{"compound": "interstitial oxygen near the interface between amorphous HfO2 and the underlying amorphous Al2O3", "system": "1.5 Å into the amorphous Al2O3 from interface 1, bonded to 2 O at charge +2, bonded to 2 Al + 1 Hf at charge -2", "method": "HISS", "remark": "one site in one model; shallow levels aren't counted", "stable charge state at the VBM of amorphous HfO2 [e]": 2, "stable charge state at the CBM of amorphous HfO2 [e]": -2}